With ωB97X-D3(BJ), we obtain for gaseous CF2ICF2I (name: tetrafluoro-1,2-diiodoethane) a Hirshfeld charge on each I atom of 0.04 e, a Hirshfeld charge on each C atom of 0.08 e and a Hirshfeld charge on each F atom of -0.06 e.